Calculated properties

clean Mo(110) vs. amorphous SiO2 with 4.1 OH/nm², initial uptake of tricarbonyl(trimethylenemethane)ruthenium after the inhibitor pyridine (100 Pa; a full layer wherever it stays), precursor at 10 Pa
functional: transition-state theory on rev-vdW-DF2//r²SCAN+rVV10 (no better than guessing on published processes)
remark: this method missed its lab check on sticking probabilities; first steps on ideal surfaces, not a film's selectivity; one patch of a glass that a learned potential made; the limits are for a further step that takes 1 s or no time; the reference surface relaxed to a lower form; the slab has a lower form; this approach missed its lab check on selectivity; uptake on Mo(110) may be too high
lower bound on log10(r_uptake on Mo(110) / r_uptake on SiO2) at 250 °C: -17.1
lower bound on log10(r_uptake on Mo(110) / r_uptake on SiO2) at 350 °C: -14.5
upper limit of the log10 uptake-rate ratio Mo(110)/SiO2 at 250 °C: -14.7
upper limit of the log10 uptake-rate ratio Mo(110)/SiO2 at 350 °C: -10.5